Crystal, Symmetry, Functional, Result
Ta₃NbO₁₀, "Cm, #8", r²SCAN, calculated smallest direct gap 2.360 eV
Bi₂RuAlO₆, "R-3, #148", MACE-MPA-0 (machine-learned potential), lowest optical phonon frequency at Γ (imaginary shown as negative) 87.36 cm^-1
ScSbSeTe₂, "R-3m, #166", rev-vdW-DF2, E_f -0.76 eV/atom
CoPt₇, "I4/mmm, #139", GGA-PBEsol, average volume per atom 14.5 Å^3/atom